Crystal	Symmetry	System	Functional	Remark	Result
short-circuited metal-ferroelectric-metal capacitor with (001)-oriented Pca21 Hf0.5Zr0.5O2 and RuAl(110) electrodes	-	8 cation planes thick, ordered alloy, CsCl-type RuAl strained to fit the film, abrupt single-domain model, polarization counted from cubic fluorite, polarized from bottom to top, with one O moved from the film's outermost layer into the electrode at the bottom interface, one per 79 Å², neutral cell, planes counted from the interface that the polarization points away from	r2SCAN+rVV10	not checked against measurements	mean cation Bader charge in cation plane 1 2.45 e; mean cation Bader charge in cation plane 2 2.67 e; mean cation Bader charge in cation plane 3 2.67 e; mean cation Bader charge in cation plane 4 2.67 e; mean cation Bader charge in cation plane 5 2.67 e; mean cation Bader charge in cation plane 6 2.67 e
SrHg3	P6_3/mmc, no. 194	cell and coordinates from the r²SCAN meta-GGA	LAK	-	product ρλ of resistivity and mean free path (constant mean free path, along a) 15.1 ×10⁻¹⁶ Ω m²; product ρλ of resistivity and mean free path (constant mean free path, along c) 11.2 ×10⁻¹⁶ Ω m²; product ρλ of resistivity and mean free path (constant mean free path, from the conductivity's mean over directions) 13.5 ×10⁻¹⁶ Ω m²
WCl5(ads) → WCl4(ads) + Cl(ads) on Si-terminated tetragonal WSi2(112)	-	-	harmonic transition-state theory on optB88-vdW//rev-vdW-DF2	the same calculation in rev-vdW-DF2 missed its lab check on barriers; a reactant or product has no intact minimum; further bonds break past the saddle	log10 of the forward rate constant in s⁻¹ (200 °C) 12.0; log10 of the forward rate constant in s⁻¹ (300 °C) 12.2; log10 of the forward rate constant in s⁻¹ (400 °C) 12.3; log10 of the reaction probability per collision from the gas (300 °C) 0.0
layered hexagonal (held flat) AlN with Lu on 16.7% of the cation sites	-	clamped to the wurtzite phase's (0001) plane at 0% biaxial strain, one quasi-random Al40Lu8N48 cell	HSE06 on r2SCAN+rVV10 geometries	not checked against measurements	energy relative to the wurtzite film 387.4 meV per formula unit
reactant complex of the gas-phase abstraction Ir(EtCp)(chd) + H → Ir(cyclo[CH2CHCHCHCHCH])(EtCp) + H2	-	doublet; chd: 1,3-cyclohexadiene	PBE0-D3(BJ)//ωB97X-D3(BJ)	not checked against measurements	enthalpy at 298 K relative to the separated reactants -104.6 kJ/mol
SiGe (F-43m) with Tl on 6.25% of the Si sites (1.5×10²¹ cm⁻³)	-	ordered alloy, periodic array of neutral dopants, at the undoped r2SCAN lattice, no spin-orbit coupling	TASK on r2SCAN geometries	not checked against measurements	Fermi level below the valence band edge (undoped host with as many holes in rigid bands) 0.501 eV; density of states at the Fermi level (undoped host with as many holes in rigid bands) 5e+21 per eV per cm³
Ir(111) bearing 1.0 terrace F per nm²	-	etch step *IrF4 + *F → IrF5(g) (the Ir is an adatom, and takes F from the terrace), 1.02 nm² supercell	RPBE//r2SCAN+rVV10	not checked against measurements; a higher saddle may lie on the way; other bonds change too	activation barrier 0.86 eV; reverse barrier (from the adsorbed products) 0.35 eV
NiSi2	Fm-3m	slip by 1/2[1-10] on (111), between atomic planes 1.52 Å apart, under 2% compressive biaxial strain in the plane	LDA on r2SCAN geometries	not checked against measurements; the true top may lie between two points	unstable stacking fault energy (also relaxed sideways) 755 mJ/m²
C2H5* + O* → C2H4* + OH* on Mo(111)	-	-	RPBE//rev-vdW-DF2	-	activation barrier from the separately adsorbed reactants 0.81 eV
wurtzite AlN co-doped with Ga (8.33% of cation sites) and La (8.33% of cation sites)	-	no applied stress, one SQS realization with cell contents Al40Ga4La4N48	r2SCAN+rVV10	not checked against measurements	lattice constant a 3.180 Å; lattice constant c 5.102 Å
β-Si3N4	-	P substituting for N (PN), N site, CN = 3 (Si), d_avg = 1.74 Å, M = 1 μB (q = -1), 0 μB (q = -2), metastable at q = -1	r²SCAN	one charge is never the lowest (negative U); such values missed their lab check	relaxation energy (charge -1, from the geometry of charge -2) 0.89 eV; Huang Rhys factor (charge -1, from the geometry of charge -2) 20; effective phonon energy (charge -1, along the -1/-2 configuration coordinate) 37 meV; relaxation energy (charge -2, from the geometry of charge -1) 1.02 eV; Huang Rhys factor (charge -2, from the geometry of charge -1) 21; effective phonon energy (charge -2, along the -1/-2 configuration coordinate) 41 meV
theta-Al2O3	-	O vacancy (VO), charge +1, spin 1/2, on the O site with 3 Al at a mean 1.83 Å, about Cs symmetry, nucleus: Al with 3 O at 1.74 to 1.77 Å, with the most spin	HSE06	this charge is never the stable one; the isotropic part lacks core polarization	principal ²⁷Al hyperfine value (smallest in size) 420 MHz; principal ²⁷Al hyperfine value (middle in size) 420 MHz; principal ²⁷Al hyperfine value (largest in size) 504 MHz
Si(100)-(2×1):H with one H on each dimer atom	-	etch step F2(g) → F (on a further Si and a further Si) + F (on its neighbour Si), with the surface's Si-Si parted (the first reaction of F2 near the Ge-Si dimer bond of (*Si)2(*SiH)GeH; Ge in place of the reacting Si atom), 1.18 nm² supercell	rev-vdW-DF2//r2SCAN+rVV10	not checked against measurements	reaction energy (from the separated reactants to the product) -5.73 eV
hydroxylated monoclinic ZrO2(-111), with 4.5 bridging OH per nm²	-	reaction Ru(tmm)(CO)3 → Ru(tmm)(CO)2* + CO (Ru(tmm)(CO)3 = tricarbonyl(trimethylenemethane)ruthenium) at a full inhibitor layer of (dimethylamino)trimethylsilane (bound by SiMe3(NMe2) + H* → SiC3H9* + C2H7N; 3.0 per nm²), less one molecule per cell,, 1.33 nm² cell, gas at 10 Pa	transition-state theory on optB88-vdW//r2SCAN+rVV10	not checked against measurements; an unconfirmed saddle; with estimated vibrations	Arrhenius activation energy of the reaction from the adsorbed state (250 °C) 1.92 eV; log10 of the rate constant of the reaction from the adsorbed state in s⁻¹ (250 °C) -5.7; log10 of the reverse rate constant in s⁻¹ (250 °C) 11.1; log10 of the reaction probability per collision (250 °C) -13.9
gas-phase dissociation GeMeBr2⁻ → GeMeBr⁻ + Br	-	-	ωB97M-V//ωB97X-D3(BJ)	not checked against measurements	dissociation energy at 0 K 3.87 eV
ferroelectric orthorhombic HfO2	-	La substituting for Hf (LaHf)	DD-RSH-CAM	less sure for a partly filled d or f shell; the carriers may be the host's own; a charge may not be stable; this method missed its lab check	transition level above valence band (+1/0) 1.14 eV; transition level below conduction band (+1/0) 5.97 eV